First-principles data

With HSE06, we obtain for a pair made of hafnium-site strontium and an interstitial hydrogen atom (Sr_{Hf}–H_{i}) in ordered Hf0.5Zr0.5O2 (Pc, no. 7) (polar orthorhombic phase, Hf and Zr in alternate (001) planes, charge 0, spin 1/2, about C1 symmetry, nucleus: H with 1 O at 0.97 Å, 1 Zr at 2.42 Å, 1 Hf at 2.43 Å and 1 Sr at 2.81 Å, part of the defect, 3.95 Å from the atom with the most spin) (remark: this charge is never the stable one) a ¹H HFC A_xx (principal value of smallest magnitude) of -0.93 MHz, a middle principal ¹H HFC value by magnitude of -1.02 MHz and a ¹H principal hyperfine coupling constant (largest in magnitude) of 1.82 MHz. With HSE06, we obtain for a pair made of magnesium-site gallium and an interstitial hydrogen atom (Ga_{Mg}–H_{i}) in rock-salt magnesium oxide (charge -1, spin 1/2, about C3v symmetry, nucleus: H with 1 Ga at 1.61 Å and 3 Mg at 1.84 Å, part of the defect, 1.61 Å from the atom with the most spin) (remark: this charge is never the stable one) a ¹H HFC A_xx (principal value of smallest magnitude) of 194 MHz, a middle principal ¹H HFC value by magnitude of 194 MHz and a ¹H principal hyperfine coupling constant (largest in magnitude) of 198 MHz.